| Crystal | Symmetry | System | Theory | Remark | Result | expt. |
|---|---|---|---|---|---|---|
| wurtzite AlN | P63mc | B on Al's site, charge +1, spin 1/2, about Cs symmetry, nucleus: N with 1 B at 1.53 Å and 3 Al at 1.95 to 1.99 Å, 3.18 Å from the atom with the most spin | PBEsol on HSE06 geometries | - | isotropic ¹⁴N hyperfine coupling a 1.18 MHz; axial ¹⁴N hyperfine coupling b (A∥ = a + 2b) 1.29 MHz; quadrupole coupling eQVzz/h of ¹⁴N -1.20 MHz; net spin on the atom (in its Voronoi cell) 0.023 electrons | - |
| amorphous oxide with a metal composition of In:Ga:Zn = 3:1:1 | - | In atom (bonded to 5 O at 2.05 to 2.17 Å), pristine structure from quench run 1 | DFT-r2SCAN | such values missed their lab check, which had only other elements; a learned potential made the glass | quadrupole coupling C_Q of ¹¹⁵In 154 MHz; field-gradient asymmetry η 0.61 | - |
| neutral Br atom interacting with a neutral Ba atom in vacuum | - | lowest-energy state found, zero impact parameter, as a function of c.m. collision energy | scalar-relativistic ωB97M-V | not checked against measurements | distance of closest approach (at 1000 eV) 0.691 Å; distance of closest approach (at 3000 eV) 0.4852 Å | - |
| SrCp2 adsorbed on α-cristobalite SiO2(101) with 4.9 single silanols per nm² | - | not dissociated, surface concentration 0.61E14 cm-2 | r2SCAN+rVV10 | this method missed its lab check | adsorption energy (negative if bound) -1.70 eV | - |
| unpassivated silicon (100) in the p(2×2) tilted-dimer structure | - | O atom (bonded to C, and to Si of the surface; O-C 1.20 Å, O-surface Si 1.95 Å) of intact adsorbed Cr(CO)6, surface coverage 0.85 nm⁻² | PBEsol ΔSCF on r2SCAN+rVV10 geometries | its lab check passed, but had no case like this; less sure, as electrons probably drifted into a level that the hole pulls down | core-level O 1s binding energy (from the vacuum level of the adsorbate-free surface, calibrated to one measured line) 538.73 eV | - |
| bare Rh(111) | - | Si atom (in SiH; bonded to H, and to 3 Rh of the surface) of reacted SiH3 (split into SiH (on Rh) and 2 × H (on Rh)), coverage 1.01 per nm² | PBEsol ΔSCF on r2SCAN+rVV10 geometries | not checked against measurements; other products may be lower | core-level Si 2p3/2 binding-energy shift (relative to Si bonded to 4 H in gaseous SiH4, after adding the adsorbate-free surface's work function) -2.58 eV | - |
| amorphous In-Ga-Zn oxide (In:Ga:Zn = 5:1:6) | - | O atom (of a hydroxyl; neighbours Zn at 2.03 Å (which has 4 O), Ga at 2.08 Å (5 O), In at 2.51 Å (5 O); H at 0.978 Å; 0.98 Å from the defect) at interstitial H (charge -1; as a hydroxyl; nearest metals Zn at 2.4 Å, Ga at 2.5 Å, Zn at 2.6 Å, In at 2.8 Å and In at 3.0 Å) | LAK ΔSCF on r2SCAN geometries | a learned potential made the glass; it may ionize in a larger cell; metals trap two of the electrons, and in HSE06 such forms are almost never as stable as charge +1; without the cell's charged background, about 0.2 eV higher per unit of positive charge | core-level O 1s binding-energy shift (relative to its element's mean in the defect-free film) 1.36 eV | - |
| reaction Mo((CH3)3CN)2Cl2(g) + 1/3 O3(g) → Mo(s) + 2 CH3C(CH3)NH(g) + 1/2 C2H4(g) + CO(g) + 2 HCl(g) | - | - | r2SCAN+rVV10//rev-vdW-DF2 | this method missed its lab check, putting depositions too far uphill | electronic reaction energy 2.12 eV; reaction free energy with each gas at 1 bar (200 °C) -1.37 eV; reaction free energy with each gas at 1 bar (300 °C) -2.02 eV; reaction free energy with each gas at 1 bar (400 °C) -2.66 eV | - |
| amorphous HfO2 with 6.7 OH per nm² | - | reaction HfCl4 → HfCl3* + Cl* at a full inhibitor layer of benzenethiol (bound by PhSH + OH* → C6H5S* + H2O; 4.2 per nm²), 1.19 nm² cell, gas at 10 Pa | transition-state theory on r2SCAN+rVV10 | not checked against measurements; one patch of a glass that a learned potential made; with estimated vibrations | log10 of the prefactor of the reaction from the adsorbed state in s⁻¹ (250 °C) 12.8; log10 of the rate constant of the reaction from the adsorbed state in s⁻¹ (250 °C) 3.2 | - |
| Ru(0001), with a quarter layer of O in hcp hollows (2×2) | - | Zn atom (in C2H5Zn; bonded to C, and to 3 Ru of the surface) of the adsorbed product of the step ZnEt2 → ZnEt* + Et*, coverage 0.99 per nm² | RPBE ΔSCF on r2SCAN+rVV10 geometries | its lab check passed, but had no case like this; its calibration, in a metal, may not carry over; the product may have lower forms | core-level Zn 2p3/2 binding energy (from the Fermi level, calibrated to one measured line) 1021.10 eV | - |
| substitutional Ru on Al sites at the Σ27 (1 -4 1)/(-11 -4 5) asymmetric grain boundary (35.4°) of CsCl-type RuAl | - | most stable configuration found, antisite areal density 3.53 nm⁻² | r2SCAN + Landauer transport | this method missed its lab check on pure metals' clean boundaries; without spin, though a magnetic state lies lower | specific resistance 1.77 fΩ m²; mean electron reflection probability (incident from the (1 -4 1) grain) 69.7 %; mean electron reflection probability (incident from the (-11 -4 5) grain) 70.8 %; Landauer conductance per area 0.3966 ×10¹⁵ S/m² | - |
| neutral Fe atom interacting with a neutral Sb atom in vacuum | - | lowest state found, a positive value means Sb is the positive end of the dipole | scalar-relativistic r2SCAN | - | dipole moment (1.3 Å apart) -0.77 D; dipole moment (1.4 Å apart) 0.08 D; dipole moment (1.5 Å apart) -0.52 D; dipole moment (1.6 Å apart) -0.93 D; dipole moment (1.8 Å apart) -1.77 D; dipole moment (2 Å apart) -2.70 D | - |
| 3-atom Pt cluster on the W(110) surface | - | unreacted with the surface | r2SCAN+rVV10 | this method missed its lab check | energy of the heaped or upright form less the flat-lying form 2.76 eV | - |
| low-density a-InGaZnO4 model with ρ = 4.75 g·cm⁻³ | - | O atom (of those within 4 Å) whose 1s level changes most at an O vacancy holding two H (charge 0) | HSE06 ΔSCF on r2SCAN geometries | not checked against measurements; a learned potential made the glass | core-level O 1s binding-energy shift (relative to its element's mean in the defect-free film, mean over 8 sites) -0.06 eV; core-level O 1s binding-energy shift (relative to its element's mean in the defect-free film, lowest of 8 sites) -0.59 eV; core-level O 1s binding-energy shift (relative to its element's mean in the defect-free film, highest of 8 sites) 0.63 eV; scatter (1σ) of the core-level O 1s binding-energy shift (over 8 sites) 0.37 eV | - |
| neutral C atom interacting with a neutral Ti atom in vacuum | - | lowest state found, referenced to the free atoms | scalar-relativistic r2SCAN | not checked against measurements; r2SCAN's free Ti atom has a configuration that isn't the lowest in CCSD(T) | interaction energy (0.6 Å apart) 192.8 eV; interaction energy (0.7 Å apart) 106.1 eV; interaction energy (0.8 Å apart) 58.39 eV; interaction energy (0.9 Å apart) 31.62 eV; interaction energy (1 Å apart) 16.42 eV; interaction energy (1.1 Å apart) 7.409 eV | - |
| amorphous In-Ga-Zn oxide (In:Ga:Zn = 1:3:2) | - | O atom (bonded to 2 In and 1 Zn at 1.93 to 2.12 Å), defect-free, quenched sample 3 | LAK on r2SCAN geometries | such values missed their lab check; a learned potential made the glass | quadrupole coupling C_Q of ¹⁷O 4.49 MHz | - |
| conversion of H2O2 and GeHF(GeH3)2 to H2O and GeF(OH)(GeH3)2 in an aqueous medium | - | undissociated solutes at 1 mol L⁻¹ in pure water, no explicit solvent molecules | ωB97M-V/C-PCM//B3LYP-D4 | checked against only a few measurements | Gibbs energy of reaction at 25 °C -368.6 kJ/mol | - |
| zincblende Si0.5Ge0.5 | No. 216 | F_{i}–V_{Ge} center, chemically ordered alloy, most stable configuration at every charge state | DFT-HSE06 | the spin is unsure; it may have changed its form; a charge isn't stable at this strain; not checked against measurements | transition level above the valence band top at -2% biaxial strain in the (001) plane in the most favourable orientation (-1/-2) 0.908 eV; transition level above the valence band top at +2% biaxial strain in the (001) plane in the most favourable orientation (-1/-2) 0.879 eV | - |
| polar orthorhombic (Pca21) HfO2 with Y on 6.25% of the cation sites and Nb on 6.25% of the cation sites | - | (001) film at 0% biaxial strain, one quasi-random Hf28Y2Nb2O64 cell, single domain, axis 1 the long one and 3 along the polarization as counted from fluorite | r2SCAN+rVV10 | not checked against measurements | elastic constant C44 94 GPa; elastic constant C55 94 GPa; elastic constant C66 135 GPa | - |
| GaAs | No. 216 | - | RPBE | - | lattice constant a 5.805 Å | a = 5.65 Å (zincblende, 298 K) |
| gaseous Re(OH)4 | - | name: tetrahydroxorhenium | r2SCAN-D4//ωB97X-D3(BJ) | - | electronic energy of the quartet relative to the doublet 0.24 eV | - |
| a-Ta2O5 slab with 4.7 surface OH per nm² | - | tetrakis(dimethylamido)hafnium adsorbed on a full inhibitor layer of acetylacetone (enol) (bound by Hacac + OH* → C5H7O2* + H2O; 3.1 per nm²), lateral cell area: 1.27 nm² | rev-vdW-DF2//r2SCAN+rVV10 | not checked against measurements; one patch of a glass that a learned potential made; the slab has a lower form | molecular adsorption energy (negative if bound) -0.74 eV | - |
| amorphous In-Ga-Zn oxide (In:Ga:Zn = 1:2:1) | - | O atom (bonded to 1 In and 2 Ga at 1.87 to 2.11 Å), defect-free, quenched sample 4 | HSE06 on r2SCAN geometries | such values missed their lab check; a learned potential made the glass | quadrupole coupling C_Q of ¹⁷O 6.91 MHz | - |
| lead-doped HfO2, antipolar orthorhombic phase (Pbca), 6.25% of cation sites doped, 3.12% of oxygen sites vacant as compensation | - | fully relaxed, single Hf30Pb2O62 SQS | r2SCAN+rVV10 | - | volume per cation site 33.21 Å³ | - |
| clean (100)-oriented TiN surface | - | reaction Mo(PhEt)2 → Mo(PhEt)* + PhEt* (Mo(PhEt)2 = bis(ethylbenzene)molybdenum) at a full inhibitor layer of trimethoxy(propyl)silane (bound by Si(nPr)(OMe)3 → SiC5H13O2* + CH3O*; 1.7 per nm²), surface cell area 1.78 nm², p = 10 Pa | transition-state theory on r2SCAN+rVV10 | not checked against measurements; from a constrained structure, not a true saddle; the final products' energy is unknown; with estimated vibrations | log10 of the net rate per site in s⁻¹, ignoring competing reactions (150 °C) -50.9; log10 of the net rate per site in s⁻¹, ignoring competing reactions (250 °C) -41.6; log10 of the net rate per site in s⁻¹, ignoring competing reactions (350 °C) -35.2 | - |
| amorphous oxide with a metal composition of In:Ga:Zn = 2:1:1 | - | O atom (bonded to 2 In and 1 Ga; 2.68 Å from the defect) at interstitial H (charge -1; as a hydroxyl; nearest metals In at 2.5 Å, Zn at 2.5 Å, In at 2.6 Å, In at 2.6 Å and Zn at 2.7 Å) | LAK on r2SCAN geometries | such values missed their lab check; a learned potential made the glass; metals trap two of the electrons, and in HSE06 such forms are almost never as stable as charge +1 | quadrupole coupling C_Q of ¹⁷O 5.30 MHz | - |
| gas-phase reaction ZnMe(Me-amd) → Zn(Me-amd) + Me | - | Me-amd: N,N'-dimethylacetamidinato | ωB97M-V//PBE0-D3(BJ) | this method missed its lab check | bond dissociation enthalpy at 298 K 311.8 kJ/mol; Gibbs energy of reaction at 298 K and 1 bar 269 kJ/mol; Gibbs energy of reaction at 500 K and 1 bar 238 kJ/mol; Gibbs energy of reaction at 700 K and 1 bar 206 kJ/mol | - |
| Ca-Ta co-doped wurtzite GaN with 25% Ca and 12.5% Ta on the cation sites | - | zero stress, one Ga30Ca12Ta6N48 SQS supercell, coherent switching path through the planar layered-hexagonal structure | DFT (LDA) | not checked against measurements | switching barrier 187.3 meV per formula unit; energy of the reversed state relative to the start, with the dopants left in place 11.2 meV per formula unit; spontaneous polarization (half the charge switched along c) 119.0 μC/cm² | - |
| gas-phase dissociative ionization e⁻ + YCl3(NCMe) → YCl3⁺ + MeCN + 2 e⁻ | - | NCMe: acetonitrile | ωB97M-V//ωB97X-D3(BJ) | not checked against measurements | thermochemical threshold energy at 0 K 11.94 eV | - |
| bare Cu(111) | - | ordered monolayer of the thiol C6H5F9S (R-SH → RS* + ½ H2, R = 1H,1H,2H,2H-perfluorohexyl), 2.6 molecules per nm², 1 per cell | BEEF-vdW on rev-vdW-DF2 geometries | not checked against measurements | work function of the uncoated surface 4.99 eV | - |
| reaction CO* → C* + O* on Si-terminated CoSi2(111) precovered with 3.6 CO per nm² | - | simulation cell of 1.12 nm² in the surface plane | optB88-vdW//rev-vdW-DF2 | not checked against measurements | reaction energy (each species adsorbed separately) 1.53 eV | - |
| Ta(NH2)F3* + H* → Ta(NH2)F2* + HF* on the N-terminated ε-TaN(10-11) surface | - | - | optB88-vdW//rev-vdW-DF2 | the same calculation in rev-vdW-DF2 missed its lab check; freeing the products takes more than this barrier; a reactant or product has no intact minimum | activation barrier from the separately adsorbed reactants 2.75 eV | - |